Calculations on Ga7AgEu2 [P-4m2] with DFT (r2SCAN) yield a Eu 5d projected DOS at the Fermi level (states/eV per Eu atom) of 0.27, a Eu 4f projected DOS at the Fermi level (states/eV per Eu atom) of 0.55, an Ag 4d projected DOS at the Fermi level (states/eV per Ag atom) of 0.061, a Ga 4s projected DOS at the Fermi level (states/eV per Ga atom) of 0.027 and a Ga 4p projected DOS at the Fermi level (states/eV per Ga atom) of 0.19.
With r2SCAN+rVV10, we obtain for InSr2GeTe5 [Cmc21] a Sr 4d projected DOS at the Fermi level (states/eV per Sr atom) of 0.054, an In 5s projected DOS at the Fermi level (states/eV per In atom) of 0.032, an In 5p projected DOS at the Fermi level (states/eV per In atom) of 0.060, a Ge 4s projected DOS at the Fermi level (states/eV per Ge atom) of 0.32, a Ge 4p projected DOS at the Fermi level (states/eV per Ge atom) of 0.14 and a Te 5s projected DOS at the Fermi level (states/eV per Te atom) of 0.008.
With DFT (r2SCAN), we obtain for PtLaCaSr2 [P4/mmm] a Sr 4d projected DOS at the Fermi level (states/eV per Sr atom) of 0.45, a Ca 3d projected DOS at the Fermi level (states/eV per Ca atom) of 0.53, a La 5d projected DOS at the Fermi level (states/eV per La atom) of 1.27, a La 4f projected DOS at the Fermi level (states/eV per La atom) of 0.086 and a Pt 5d projected DOS at the Fermi level (states/eV per Pt atom) of 0.066.
Calculations on AuAg2RhBa6 [P21/c] with DFT (r2SCAN) yield a Ba 5d projected DOS at the Fermi level (states/eV per Ba atom) of 0.68, a Rh 4d projected DOS at the Fermi level (states/eV per Rh atom) of 0.13, an Ag 4d projected DOS at the Fermi level (states/eV per Ag atom) of 0.015 and an Au 5d projected DOS at the Fermi level (states/eV per Au atom) of 0.024.
Calculations on ZnCuCaGe2 [I-4m2] with DFT (r2SCAN) yield a Ca 3d projected DOS at the Fermi level (states/eV per Ca atom) of 0.16, a Cu 3d projected DOS at the Fermi level (states/eV per Cu atom) of 0.094, a Zn 3d projected DOS at the Fermi level (states/eV per Zn atom) of 0.011, a Ge 4s projected DOS at the Fermi level (states/eV per Ge atom) of 0.019 and a Ge 4p projected DOS at the Fermi level (states/eV per Ge atom) of 0.28.
Calculations on SnNi2Sc2 [P4/mbm] with DFT (r2SCAN) yield a Sc 3d projected DOS at the Fermi level (states/eV per Sc atom) of 0.82, a Ni 3d projected DOS at the Fermi level (states/eV per Ni atom) of 0.40, a Sn 5s projected DOS at the Fermi level (states/eV per Sn atom) of 0.030 and a Sn 5p projected DOS at the Fermi level (states/eV per Sn atom) of 0.33.
With DFT (r2SCAN), we obtain for Al4CuY5 [P4/mmm] an Y 4d projected DOS at the Fermi level (states/eV per Y atom) of 0.82, a Cu 3d projected DOS at the Fermi level (states/eV per Cu atom) of 0.30 and an Al 3p projected DOS at the Fermi level (states/eV per Al atom) of 0.27.
Calculations on NbTi3N4 [Pm-3m] with DFT (r2SCAN) yield a Ti 3d projected DOS at the Fermi level (states/eV per Ti atom) of 0.76, a Nb 4d projected DOS at the Fermi level (states/eV per Nb atom) of 0.60 and a N 2p projected DOS at the Fermi level (states/eV per N atom) of 0.12.
With DFT (r2SCAN), we obtain for CaPd2Au3 [P6/mmm] a Ca 3d projected DOS at the Fermi level (states/eV per Ca atom) of 0.12, a Pd 4d projected DOS at the Fermi level (states/eV per Pd atom) of 0.17 and an Au 5d projected DOS at the Fermi level (states/eV per Au atom) of 0.077.
With DFT (r2SCAN), we obtain for InZn3Sr3 [C2/m] a Sr 4d projected DOS at the Fermi level (states/eV per Sr atom) of 0.78, a Zn 3d projected DOS at the Fermi level (states/eV per Zn atom) of 0.007, an In 5s projected DOS at the Fermi level (states/eV per In atom) of 0.030 and an In 5p projected DOS at the Fermi level (states/eV per In atom) of 0.67.
With DFT (r2SCAN), we obtain for La3Ru2Cu [P4/mmm] a La 5d projected DOS at the Fermi level (states/eV per La atom) of 0.32, a La 4f projected DOS at the Fermi level (states/eV per La atom) of 0.045, a Ru 4d projected DOS at the Fermi level (states/eV per Ru atom) of 0.38 and a Cu 3d projected DOS at the Fermi level (states/eV per Cu atom) of 0.046.
With DFT (r2SCAN), we obtain for ZnNi2Sr2 [C2/c] a Sr 4d projected DOS at the Fermi level (states/eV per Sr atom) of 0.39, a Ni 3d projected DOS at the Fermi level (states/eV per Ni atom) of 0.37 and a Zn 3d projected DOS at the Fermi level (states/eV per Zn atom) of 0.011.
With DFT (r2SCAN), we obtain for CeFeSi-type TiGdGe a Gd 5d projected DOS at the Fermi level (states/eV per Gd atom) of 0.27, a Gd 4f projected DOS at the Fermi level (states/eV per Gd atom) of 0.009, a Ti 3d projected DOS at the Fermi level (states/eV per Ti atom) of 0.62, a Ge 4s projected DOS at the Fermi level (states/eV per Ge atom) of 0.003 and a Ge 4p projected DOS at the Fermi level (states/eV per Ge atom) of 0.054.
Calculations on FeMnLaP2 [I-4m2] with DFT (r2SCAN) yield a La 5d projected DOS at the Fermi level (states/eV per La atom) of 0.35, a La 4f projected DOS at the Fermi level (states/eV per La atom) of 0.053, a Mn 3d projected DOS at the Fermi level (states/eV per Mn atom) of 0.44, a Fe 3d projected DOS at the Fermi level (states/eV per Fe atom) of 0.72 and a P 3p projected DOS at the Fermi level (states/eV per P atom) of 0.097.
With DFT (r2SCAN), we obtain for ZnNb4 [C2/m] a Nb 4d projected DOS at the Fermi level (states/eV per Nb atom) of 1.01 and a Zn 3d projected DOS at the Fermi level (states/eV per Zn atom) of 0.026.
With DFT (r2SCAN), we obtain for AlZn7 [I4/mmm] a Zn 3d projected DOS at the Fermi level (states/eV per Zn atom) of 0.010 and an Al 3p projected DOS at the Fermi level (states/eV per Al atom) of 0.33.